Computed values

## Mg3ZnSe4 (P-43m)
r2SCAN+rVV10 with independent particles and HSE06's gap results
Abbe number: 16.1

## fergusonite GdNbO4
an independent-particle absorption spectrum (r2SCAN, shifted to HSE06's gap) results
Abbe number: 35.5
Δn(ω→0) in the IPA: 0.103
variation of the optical absorption onset with polarisation: 0.22 eV
n(0) (IPA): 2.12
high-frequency dielectric constant ε∞ in the independent-particle approximation: 4.49
theoretical maximum solar cell efficiency for a film 50 nm thick: 0.0 %